Relaxed structures from a DFT study of Mg on Si's site at the Si core of the 30° Shockley partial in SiC (F-43m)

They can include metastable forms and reference structures, such as a clean host or a free molecule. Learned potentials proposed many of the starting structures, and made any amorphous part.

The defect in the dipole's cell (C288MgSi287, charge -2, net moment 0.1 μB), relaxed in r2SCAN:
576
Lattice="16.4965 -15.1155 0.7512 15.6266 15.1155 -0.6638 0 0 12.3218" pbc="T T T"
C 9.607 7.228 -0.272
Si 20.342 5.344 -0.165
C 20.321 7.226 -0.174
Si 11.402 7.856 -0.191
Si 22.092 7.858 -0.231
C 11.42 9.75 -0.171
C 16.851 2.197 -0.053
Si 13.272 2.824 -0.09
Si 18.617 2.827 -0.075
C 13.222 4.71 -0.143
C 18.571 4.714 -0.124
Si 15.003 5.336 -0.122
C 14.986 7.224 -0.135
Si 16.766 7.85 -0.13
C 16.771 9.737 -0.108
Si 13.213 10.376 -0.112
Si 18.548 10.362 -0.126
C 18.57 12.247 -0.075
Si 11.668 0.3 0.044
Si 16.935 0.309 0.034
C 13.261 12.268 -0.045
Si 15.062 12.9 -0.024
C 9.974 -0.363 0.117
Si 9.99 -2.251 0.23
Si 20.628 -2.195 0.197
C 22.519 -5.338 0.322
C 24.327 -2.754 0.346
Si 8.253 -4.814 0.365
Si 24.314 -4.673 0.394
C 8.273 -2.993 0.36
C 6.462 -5.391 0.451
Si 4.707 -2.233 0.545
Si 26.203 -2.179 0.637
C 4.739 -0.337 0.655
Si 3.053 0.319 0.739
C 31.685 -0.32 0.836
C 26.589 -0.404 0.887
Si 29.922 0.315 0.883
C 3.24 2.21 0.91
Si 5.061 2.821 0.974
Si 26.513 2.911 1.132
C 5.1 4.712 1.059
Mg 24.786 0.454 1.199
C 26.567 4.792 1.16
Si 6.906 5.319 1.19
Si 8.707 7.872 1.242
C 7.37 -0.5 1.26
C 8.786 2.146 1.318
C 24.772 2.478 1.274
C 10.525 4.702 1.329
Si 22.994 5.39 1.293
C 22.98 7.262 1.296
Si 10.568 2.81 1.386
Si 21.267 2.842 1.413
C 15.902 4.71 1.426
C 21.231 4.731 1.368
Si 12.315 5.333 1.38
Si 17.678 5.336 1.417
C 12.304 7.224 1.362
C 17.657 7.223 1.405
Si 19.432 7.849 1.378
Si 14.091 7.851 1.401
C 14.106 9.742 1.425
C 19.43 9.731 1.396
Si 15.891 10.369 1.442
C 14.179 2.195 1.474
C 19.507 2.204 1.471
Si 15.952 2.822 1.476
C 15.935 12.259 1.501
Si 17.721 12.895 1.491
C 22.994 -0.361 1.579
C 12.524 -0.325 1.622
C 17.828 -0.321 1.59
Si 9.004 0.27 1.572
Si 14.281 0.308 1.586
Si 19.583 0.313 1.569
C 14.404 -12.903 1.681
Si 16.185 -12.274 1.665
C 16.232 -10.384 1.727
Si 18.017 -9.757 1.741
Si 16.219 -4.719 1.741
C 16.168 -2.836 1.692
Si 12.611 -2.209 1.709
Si 17.936 -2.206 1.689
Si 12.697 -9.725 1.773
C 18.029 -7.87 1.766
C 12.697 -7.846 1.795
Si 14.468 -7.226 1.765
Si 19.816 -7.244 1.803
C 19.802 -5.36 1.785
C 14.446 -5.345 1.754
Si 10.888 -4.733 1.817
Si 21.588 -4.724 1.835
C 10.855 -2.852 1.782
C 21.54 -2.855 1.776
Si 7.36 -2.302 1.841
Si 23.315 -2.148 1.802
C 23.415 -7.89 1.921
Si 9.135 -7.246 1.895
C 9.123 -5.376 1.909
C 25.215 -5.336 1.968
Si 5.576 -4.763 2.006
C 5.59 -2.891 2.035
Si 27.019 -4.732 2.117
Si 5.8 0.275 2.112
C 27.058 -2.853 2.203
Si 28.869 -2.207 2.259
C 2.196 -0.326 2.271
Si 0.449 0.315 2.317
C 29.038 -0.315 2.429
Si 27.276 0.323 2.458
C 5.991 2.153 2.505
C 27.384 2.227 2.632
Si 25.653 5.381 2.722
Si 7.819 2.746 2.781
Si 23.889 2.924 2.799
C 7.814 4.663 2.766
C 23.866 4.803 2.827
Si 9.607 5.321 2.841
C 9.608 7.227 2.809
C 22.147 2.224 2.949
C 13.219 4.707 2.938
Si 20.342 5.348 2.915
C 14.987 7.224 2.945
C 20.322 7.232 2.908
Si 11.404 7.851 2.89
Si 16.768 7.851 2.95
Si 22.093 7.871 2.851
C 11.425 9.742 2.91
Si 22.199 0.321 3.045
C 11.483 2.184 2.968
C 16.853 2.197 3.029
Si 13.266 2.818 2.993
Si 18.617 2.828 3.006
C 18.572 4.715 2.958
Si 15.002 5.335 2.959
C 16.777 9.741 2.972
Si 13.216 10.37 2.967
Si 18.558 10.367 2.954
C 13.267 12.26 3.033
C 18.601 12.259 3.003
C 15.186 -0.322 3.134
C 20.448 -0.312 3.139
Si 11.586 0.302 3.136
Si 16.939 0.309 3.118
Si 15.061 12.897 3.055
C 17.064 -12.904 3.194
Si 13.526 -12.267 3.241
Si 18.858 -12.275 3.209
C 13.509 -2.841 3.249
Si 15.269 -2.206 3.221
C 9.791 -0.342 3.217
C 13.57 -10.374 3.298
C 18.907 -10.386 3.282
Si 20.702 -9.764 3.339
Si 15.346 -9.749 3.278
C 15.354 -7.862 3.302
Si 11.801 -7.234 3.347
Si 17.134 -7.236 3.303
C 11.784 -5.357 3.342
C 17.116 -5.351 3.291
Si 13.551 -4.722 3.296
Si 18.896 -4.723 3.307
C 18.841 -2.84 3.255
Si 9.946 -2.218 3.315
Si 20.614 -2.196 3.267
C 10.03 -7.864 3.408
C 20.719 -7.871 3.357
Si 22.514 -7.242 3.434
C 22.514 -5.341 3.403
C 24.307 -2.768 3.42
C 6.454 -5.369 3.533
Si 8.217 -4.733 3.452
Si 24.308 -4.681 3.47
C 8.179 -2.815 3.453
Si 4.769 -2.242 3.621
Si 26.138 -2.18 3.716
C 4.95 -0.349 3.712
Si 3.15 0.304 3.802
C 31.676 -0.323 3.92
C 26.296 -0.283 3.988
Si 29.932 0.321 3.965
C 3.264 2.198 3.984
Si 5.077 2.811 4.047
C 5.106 4.708 4.132
Si 26.521 2.888 4.198
C 26.544 4.764 4.243
C 24.746 2.352 4.332
Si 6.909 5.319 4.267
Si 8.709 7.874 4.322
C 8.752 2.127 4.418
C 10.518 4.692 4.411
Si 22.988 5.399 4.369
C 12.303 7.22 4.443
C 22.978 7.267 4.377
Si 10.555 2.795 4.474
Si 21.268 2.843 4.486
C 15.902 4.71 4.507
C 21.23 4.732 4.451
Si 12.312 5.327 4.462
Si 17.677 5.336 4.498
C 17.656 7.222 4.486
Si 14.091 7.849 4.482
Si 19.431 7.848 4.459
C 14.107 9.74 4.505
C 19.427 9.729 4.481
Si 15.893 10.368 4.521
C 23.07 -0.311 4.593
Si 14.283 0.307 4.65
C 14.181 2.194 4.553
C 19.508 2.205 4.557
Si 15.952 2.823 4.556
C 15.938 12.259 4.577
Si 17.724 12.896 4.564
Si 16.184 -12.268 4.745
C 12.53 -0.328 4.67
C 17.826 -0.32 4.683
Si 19.577 0.316 4.655
Si 24.714 0.529 4.657
C 14.405 -12.899 4.762
C 16.232 -10.38 4.808
Si 18.017 -9.751 4.822
C 18.031 -7.864 4.847
Si 14.464 -7.232 4.847
C 14.444 -5.348 4.838
Si 16.218 -4.721 4.824
C 10.855 -2.857 4.838
C 16.167 -2.837 4.777
Si 12.61 -2.213 4.777
Si 17.936 -2.206 4.773
Si 8.933 0.262 4.824
Si 12.688 -9.738 4.853
C 12.689 -7.856 4.878
Si 19.819 -7.238 4.883
C 19.808 -5.349 4.866
Si 10.889 -4.736 4.883
Si 21.595 -4.713 4.913
C 21.549 -2.827 4.852
Si 23.326 -2.159 4.871
C 23.417 -7.888 5
Si 9.134 -7.248 4.955
C 9.124 -5.38 4.955
C 25.219 -5.332 5.046
Si 5.573 -4.767 5.1
C 5.577 -2.9 5.148
Si 7.338 -2.295 5.102
Si 27.024 -4.726 5.185
C 27.065 -2.832 5.257
Si 28.883 -2.215 5.33
C 2.209 -0.323 5.318
Si 0.456 0.316 5.375
Si 5.725 0.292 5.365
C 29.033 -0.321 5.479
Si 27.295 0.325 5.549
C 5.959 2.178 5.604
C 7.343 -0.489 5.681
C 27.381 2.225 5.711
C 7.809 4.673 5.848
Si 25.657 5.392 5.805
Si 7.801 2.761 5.872
Si 23.89 2.949 5.902
C 23.873 4.806 5.896
Si 9.606 5.324 5.923
C 9.609 7.229 5.889
Si 22.09 7.862 5.934
C 11.499 2.185 6.047
C 22.162 2.228 6.031
C 13.223 4.709 6.018
C 18.57 4.715 6.04
Si 15.003 5.336 6.039
Si 20.339 5.346 5.997
C 14.987 7.223 6.026
C 20.319 7.228 5.99
Si 16.766 7.849 6.03
Si 11.404 7.855 5.969
C 11.423 9.75 5.986
Si 13.218 10.372 6.047
Si 18.548 10.362 6.035
Si 22.222 0.333 6.14
C 16.851 2.197 6.112
Si 13.272 2.824 6.072
Si 18.616 2.829 6.089
C 16.772 9.736 6.052
C 18.572 12.247 6.085
C 13.268 12.265 6.113
Si 15.067 12.899 6.134
C 15.171 -0.32 6.218
C 20.484 -0.31 6.216
Si 11.668 0.3 6.205
Si 16.932 0.31 6.203
C 17.069 -12.904 6.268
Si 13.53 -12.266 6.32
Si 18.864 -12.274 6.284
C 13.499 -2.836 6.33
C 18.853 -2.833 6.336
Si 15.264 -2.205 6.303
C 9.975 -0.363 6.278
C 13.568 -10.376 6.378
C 18.91 -10.384 6.357
Si 20.706 -9.765 6.416
Si 15.347 -9.748 6.358
C 15.355 -7.862 6.382
C 20.724 -7.869 6.436
Si 11.798 -7.229 6.428
Si 17.136 -7.233 6.384
C 11.776 -5.35 6.423
C 17.121 -5.348 6.372
Si 13.547 -4.719 6.377
Si 18.901 -4.718 6.389
Si 9.99 -2.251 6.391
Si 20.628 -2.194 6.354
C 10.023 -7.849 6.488
Si 22.518 -7.238 6.513
C 22.522 -5.331 6.481
Si 8.252 -4.814 6.527
Si 24.317 -4.676 6.549
C 8.273 -2.993 6.522
C 24.331 -2.75 6.497
C 6.461 -5.388 6.614
Si 4.708 -2.233 6.706
Si 26.181 -2.186 6.798
C 4.741 -0.337 6.816
Si 3.056 0.32 6.899
C 31.685 -0.32 6.994
Si 29.925 0.318 7.045
Si 24.78 0.526 7.031
C 26.431 -0.317 7.095
C 3.242 2.211 7.071
Si 5.063 2.822 7.135
C 5.101 4.714 7.219
Si 26.541 2.902 7.288
C 26.552 4.772 7.321
C 7.37 -0.5 7.421
C 24.785 2.342 7.419
Si 6.908 5.321 7.351
Si 8.709 7.874 7.403
C 8.786 2.146 7.479
Si 10.568 2.81 7.547
C 10.525 4.702 7.489
C 21.233 4.731 7.53
Si 12.315 5.333 7.541
Si 22.992 5.391 7.456
C 12.305 7.224 7.522
C 22.98 7.26 7.459
Si 19.431 7.85 7.54
C 14.179 2.195 7.636
C 19.514 2.206 7.635
Si 15.951 2.824 7.639
Si 21.271 2.845 7.575
C 15.901 4.711 7.588
Si 17.676 5.338 7.579
C 17.656 7.224 7.567
Si 14.092 7.851 7.562
C 14.107 9.741 7.586
C 19.429 9.732 7.558
Si 15.892 10.369 7.602
C 23.208 -0.27 7.7
Si 9.004 0.27 7.733
Si 14.279 0.309 7.749
Si 19.598 0.32 7.738
C 15.938 12.259 7.661
Si 17.723 12.895 7.651
C 14.404 -12.901 7.84
Si 16.188 -12.271 7.824
C 12.523 -0.325 7.784
C 17.842 -0.317 7.758
C 16.233 -10.38 7.888
Si 18.02 -9.752 7.902
Si 12.694 -9.733 7.934
C 18.034 -7.862 7.927
Si 14.466 -7.229 7.926
C 14.446 -5.346 7.916
C 19.816 -5.342 7.946
Si 16.221 -4.718 7.903
C 10.854 -2.852 7.943
C 16.172 -2.834 7.855
C 21.576 -2.809 7.931
Si 12.61 -2.21 7.871
Si 17.943 -2.202 7.854
C 12.692 -7.853 7.956
Si 19.824 -7.234 7.964
Si 10.888 -4.734 7.978
Si 21.607 -4.703 7.994
Si 7.36 -2.301 8.002
Si 23.367 -2.141 7.965
C 23.417 -7.885 8.082
Si 9.135 -7.247 8.056
C 9.123 -5.377 8.069
C 25.22 -5.33 8.127
Si 5.575 -4.761 8.168
C 5.589 -2.889 8.196
Si 27.026 -4.729 8.27
C 27.069 -2.839 8.344
Si 5.801 0.275 8.274
Si 28.884 -2.21 8.417
C 2.2 -0.326 8.428
Si 0.455 0.317 8.474
C 29.03 -0.315 8.57
Si 27.281 0.337 8.64
C 5.991 2.154 8.666
C 27.389 2.233 8.795
Si 7.819 2.746 8.942
C 7.814 4.664 8.927
Si 25.66 5.381 8.888
Si 23.903 2.908 8.977
C 23.882 4.779 8.969
Si 9.607 5.322 9.002
C 9.608 7.228 8.969
Si 11.404 7.852 9.049
Si 22.091 7.873 9.012
C 11.482 2.184 9.129
C 22.168 2.228 9.111
C 13.218 4.708 9.099
C 18.572 4.717 9.119
Si 15.001 5.336 9.12
Si 20.341 5.348 9.078
C 14.986 7.225 9.107
C 20.321 7.232 9.068
Si 16.767 7.852 9.111
C 11.425 9.743 9.066
C 16.776 9.742 9.133
Si 13.217 10.371 9.127
Si 18.557 10.367 9.116
Si 22.283 0.348 9.223
C 16.855 2.199 9.19
Si 13.265 2.819 9.154
Si 18.619 2.831 9.169
C 13.269 12.261 9.193
C 18.601 12.26 9.165
Si 15.062 12.899 9.214
C 15.188 -0.321 9.294
C 20.521 -0.302 9.286
Si 11.585 0.303 9.297
Si 16.942 0.311 9.279
C 17.067 -12.902 9.353
Si 13.535 -12.262 9.404
Si 18.86 -12.273 9.369
C 18.909 -10.383 9.443
Si 15.349 -9.746 9.439
C 13.51 -2.84 9.409
C 18.861 -2.828 9.415
Si 15.271 -2.205 9.382
Si 20.642 -2.186 9.434
C 9.791 -0.343 9.378
C 13.571 -10.372 9.458
Si 20.704 -9.761 9.5
C 15.357 -7.859 9.462
C 20.723 -7.866 9.518
Si 11.801 -7.235 9.509
Si 17.138 -7.231 9.464
C 11.785 -5.357 9.502
C 17.123 -5.345 9.451
Si 13.552 -4.722 9.457
Si 18.905 -4.714 9.469
Si 9.945 -2.218 9.476
C 10.031 -7.867 9.568
Si 22.517 -7.237 9.594
C 22.521 -5.331 9.563
Si 8.217 -4.733 9.613
Si 24.316 -4.678 9.634
C 8.179 -2.815 9.613
C 24.327 -2.758 9.583
C 6.453 -5.368 9.693
Si 4.768 -2.241 9.783
Si 26.163 -2.184 9.877
C 4.95 -0.348 9.873
Si 3.15 0.304 9.963
C 26.352 -0.3 10.131
C 31.682 -0.322 10.07
Si 29.94 0.323 10.116
C 3.264 2.199 10.145
Si 5.076 2.811 10.208
C 5.106 4.708 10.292
Si 26.541 2.899 10.374
C 26.55 4.771 10.406
Si 6.909 5.319 10.427
C 24.771 2.35 10.501
Si 22.993 5.391 10.525
C 22.98 7.262 10.528
Si 8.709 7.875 10.484
C 8.752 2.127 10.579
Si 10.554 2.796 10.635
C 10.517 4.693 10.572
C 21.234 4.729 10.608
Si 12.311 5.329 10.623
C 12.301 7.222 10.604
C 17.656 7.223 10.647
Si 19.431 7.848 10.62
Si 14.09 7.85 10.644
C 19.427 9.729 10.642
Si 24.796 0.528 10.704
C 14.181 2.195 10.713
C 19.515 2.205 10.712
Si 15.952 2.824 10.716
Si 21.276 2.841 10.66
C 15.902 4.711 10.668
Si 17.677 5.337 10.659
C 14.104 9.742 10.667
Si 15.89 10.37 10.683
C 15.935 12.261 10.739
Si 17.722 12.896 10.726
C 12.53 -0.328 10.83
C 17.841 -0.318 10.831
C 23.15 -0.295 10.802
Si 14.283 0.308 10.809
Si 19.6 0.318 10.809
C 14.409 -12.896 10.92
Si 16.187 -12.267 10.905
C 16.172 -2.834 10.935
Si 12.611 -2.212 10.937
Si 17.943 -2.203 10.933
C 16.234 -10.377 10.968
Si 12.693 -9.734 11.018
Si 18.019 -9.749 10.983
C 12.692 -7.853 11.039
C 18.034 -7.861 11.007
Si 14.466 -7.229 11.009
Si 19.822 -7.234 11.045
C 14.446 -5.346 10.998
C 19.814 -5.344 11.027
Si 10.889 -4.736 11.044
Si 16.221 -4.718 10.984
C 10.855 -2.857 10.998
C 21.567 -2.816 11.015
Si 8.932 0.262 10.985
Si 9.135 -7.248 11.116
C 9.124 -5.38 11.114
Si 21.602 -4.707 11.078
Si 23.356 -2.161 11.058
C 23.417 -7.888 11.16
C 25.218 -5.332 11.209
Si 5.572 -4.767 11.26
Si 27.025 -4.729 11.345
C 5.577 -2.9 11.309
Si 7.338 -2.295 11.263
C 27.07 -2.848 11.409
Si 28.881 -2.205 11.492
C 2.207 -0.323 11.478
Si 0.454 0.316 11.535
Si 5.724 0.292 11.527
C 29.061 -0.313 11.617
Si 27.309 0.322 11.723
C 7.342 -0.489 11.842
C 5.958 2.178 11.765
C 27.388 2.229 11.876
Si 7.8 2.761 12.033
C 7.808 4.672 12.009
C 23.871 4.81 12.042
Si 25.657 5.394 11.972
Si 23.899 2.939 12.096
Si 9.605 5.324 12.084
C 11.499 2.185 12.207
C 22.161 2.223 12.196
C 17.067 -12.904 12.429
Si 18.862 -12.275 12.445
C 15.172 -0.32 12.373
C 20.477 -0.31 12.361
Si 22.233 0.325 12.352
Si 13.53 -12.265 12.485
C 13.574 -10.373 12.539
C 18.909 -10.386 12.518
Si 15.348 -9.748 12.519
C 15.357 -7.861 12.543
Si 17.136 -7.234 12.545
C 17.12 -5.349 12.532
Si 13.547 -4.718 12.537
C 13.5 -2.835 12.49
C 18.851 -2.836 12.495
Si 15.265 -2.204 12.461
Si 20.705 -9.767 12.576
C 20.722 -7.872 12.597
C 10.023 -7.845 12.648
Si 11.798 -7.227 12.591
C 11.777 -5.348 12.583
Si 18.9 -4.72 12.55
Si 22.517 -7.241 12.674
